Calculations on Hf3Pt2Al4 intermetallic (space group C2/m) with r2SCAN yield a R(450 nm) of 47 %, a R(550 nm) of 50 %, a R(633 nm) of 51 % and a R(650 nm) of 51 %.
With r2SCAN, we obtain for ScNi8In3 (space group P3m1) a minimum Ni–Ni interatomic distance of 2.41 Å, a nearest-neighbour bond length d(Ni–In) of 2.80 Å and a nearest-neighbour bond length d(Sc–Ni) of 2.82 Å.
With r2SCAN, we obtain for MgTaRu2 intermetallic (space group Fm-3m) a free-carrier plasma frequency of 5.02 eV, a v_F,rms of 4.57 ×10⁵ m/s and a product of resistivity and mean free path of 9.36 ×10⁻¹⁶ Ω m².
With r2SCAN, we obtain for La5Zn2Sb (lanthanum zinc antimonide) (space group I4/mcm) a volume per atom of 30.8 Å3/atom.
Calculations on CaLaMgNbO6 (space group Cm) with r2SCAN yield a per-atom electron population of the occupied O(2p) states of 5.0 and an O 2p-band center vs. VBM (occupied states) of -1.69 eV.
With r2SCAN+rVV10, we obtain for Sr2ZnSnSe5 (strontium zinc tin selenide) (space group Cmc2_1) an energy above the convex hull of 37 meV atom⁻¹, a cohesion energy of 3.86 eV per atom, a ρ_calc of 5.35 g/cc and a SOC-corrected formation energy of -1.353 eV per atom.
With r2SCAN, we obtain for Hf6ZnAs2 (space group P-62m) a D(E_F) with spin-orbit interaction of 0.36 per eV per atom.
Calculations on CdGaSbO5 (space group C2/c) with r2SCAN shifted to the HSE06 gap yield a lowest photon energy with direct absorption coefficient α_dir ≥ 1 μm⁻¹ of 3.80 eV, a calculated offset of the absorption onset above the band gap of 0.46 eV, a lowest photon energy with direct absorption coefficient α_dir ≥ 10 μm⁻¹ of 4.68 eV, a direct contribution to the absorption coefficient at 589 nm of 0.00 per μm and a η_max of an ideal 0.5 μm thick solar cell (direct transitions only) of 0.3 %.
Calculations on La5Sn2Sb (space group I4/mcm) with r2SCAN yield a volume per atom of 33.5 Å3/atom.
With r2SCAN+rVV10, we obtain for mercury sulfide (space group P4_2/mnm) a CIE 1976 lightness of 57, a colour parameter a* of 0.00, a CIELAB b* of -3 and a CIE 1976 a,b chroma of 3.
With r2SCAN, we obtain for GeB4O7 (space group Pmn2_1) a K/μ of 1.09, a longitudinal speed of sound of 8.99 km s⁻¹, a transverse acoustic velocity of 5.77 km s⁻¹, an average sound speed v_avg of 6.34 km s⁻¹, a Debye temperature of 933 K and a lower limit of lattice thermal conductivity of 2.8 W/mK.
Calculations on CaCo2PtSi2 (space group Imma) with r2SCAN yield a hyperbolic spectral bandwidth Δ(ħω) of 0.00 eV and a mean imaginary dielectric constant ε₂ due to interband transitions at wavelengths of 800 to 2500 nm of 33.